Simulation summary

| crystal | symmetry | method | net magnetic moment μ [μB per atom] |
|---|---|---|---|
| MoGa2B | P-3m1 | r2SCAN | 0.00 |